DFT results

With DFT-PBEsol, we obtain for the (11-20) surface of BaBePH (space group P3m1) (17.9 Å film) an electron affinity (EA) of 2.4 eV.